DFT results

We ran LAK on r2SCAN geometries on an O atom (bonded to 1 In and 2 Ga; 2.44 Å from the defect) at interstitial H (charge +1; as a hydroxyl; nearest metals Ga at 2.4 Å, Ga at 2.6 Å, Ga at 2.9 Å, Ga at 2.9 Å and In at 3.1 Å) in amorphous In-Ga oxide (In:Ga = 1:5) (remark: such values missed their lab check; a learned potential made the glass; includes a lasting rearrangement of the glass) and found that its quadrupole coupling C_Q of ¹⁷O is 4.27 MHz. We ran r²SCAN on an O atom (bonded to 2 Ga and 1 Zn at 1.81 to 2.45 Å) in amorphous Ga-Zn oxide (Ga:Zn = 2:1) (defect-free, quenched sample 6) (remark: such values missed their lab check; a learned potential made the glass) and found that its quadrupole coupling C_Q of ¹⁷O is 4.37 MHz and its field-gradient asymmetry η is 0.74.